MACE-MPA-0+D3(BJ) (machine-learned potential) predicts that Bi substituting for Te (site 3 of 6) in MgHg2Te3 in P3m1 (1 in 18) has a substitutional energy of 1.31 eV.